PtNi [P-6m2], (11-20) facet, t_film = 9.4 Å by vdW-DF-cx => WF 4.94 eV
Mo3W [Cmmm], (010) facet, t_film = 11.1 Å by r2SCAN => WF 4.54 eV
trigonal tellurium, (0001) facet, t_film = 17.9 Å by PBE => WF 5.06 eV [experiment: Te (hexagonal, P3121): work function 4.95 eV]
hcp titanium, (11-20) facet, t_film = 8.8 Å by PBE => WF 3.21 eV [experiment: Ti (P63/mmc): work function 4.1 eV (polycrystal, preferred literature value)]
FeCo4 [I4/mmm], (110) surface, 6.9 Å film by revPBE => WF 4.16 eV
InNi2Sb [Pmn2_1], (100) facet, t_film = 5.8 Å by LDA => WF 4.75 eV
hexagonal close-packed lead, (10-10) facet, t_film = 17.9 Å by r2SCAN (remark: doubtful: this method may have relaxed the cell to another structure than the given one) => WF 3.81 eV [experiment: Pb (Fm-3m): work function 3.94 eV (contact potential)]
PdAl [P213], (001) surface, 4.9 Å film by PBEsol => WF 4.65 eV
HfTeS2 [P2_1/m], two-dimensional crystal, N = 2 layers by r²SCAN+rVV10 => WF 4.76 eV
TaB, (110) film, about 11 Å thick, with Nb for the outermost Ta by PBEsol => WF 4.24 eV
InBi2SbTe6, Zr_Bi defect (site 1 of 2) in a sheet, 1/4 substitution by r2SCAN (remark: doubtful) => WF 4.56 eV
NiFe [Pmmn], (100) surface, 7.5 Å film by PBEsol => WF 4.28 eV
V2CB, (110) film, about 8 Å thick ({100} on the underlying cubic axes) by PBE => WF 4.56 eV
monoclinic CoGe [C2/m], (110) surface, 10.7 Å film by r2SCAN => WF 4.83 eV
beta-cobalt, (110) facet, t_film = 12.2 Å by PBE (remark: doubtful) => WF 4.54 eV [experiment: Co (fcc, Fm-3m): work function 5 eV]
Al2Mg [P-3m1], (0001) facet, t_film = 7.2 Å by PBE => WF 4.08 eV